Calculated properties

When wurtzite InN(10-10) surface (6.1 Å thick) is calculated with r2SCAN+rVV10, the electron affinity χ is 4.55 eV. As measured, InN (P63mc) has an electron affinity of 5.8 eV (approximate value). We ran GGA-PBE on KY2AgO4 (space group C2/m, monoclinic) and found that its calculated band gap Eg is 2.13 eV. We ran GGA-PBE on a neutral Sc vacancy in ScGaAl2O6 (space group R3) (40-atom cell) and found that its total spin moment ms of the cell is 3 Bohr magnetons and its largest atomic spin magnetic moment is 0.428 Bohr magnetons. When SnGeSi2O8 (space group P1, triclinic) is calculated with GGA-PBE, the V/N is 17.7 Å³ per atom. When In4Te2SeS (space group Pm) is calculated with MACE-MPA-0+D3(BJ) (machine-learned potential), the E_form is -0.39 eV per atom. When a neutral In-on-P antisite (site 2 of 4) in InGa4P4Sb (space group Cm) (30-atom cell, from the pure elements) is calculated with PET-OMat-S (machine-learned potential), the ΔEf is 2.46 eV. When IrPd(11-20) surface (space group R-3m, rhombohedral) (9.5 Å thick) is calculated with GGA-PBEsol, the nearest-neighbor distance averaged over all atoms is 2.636 Å, the z_max − z_min of the slab's atomic positions is 8.234 Å and the smallest interatomic separation is 2.567 Å. When HfZrTi2O8 (space group Cm) is calculated with HSE (remark: doubtful: it includes the strain energy of another functional's geometry), the ΔE_mix vs. C2/m ZrTiO4 and C2/m HfTiO4 is -0.017 meV per atom.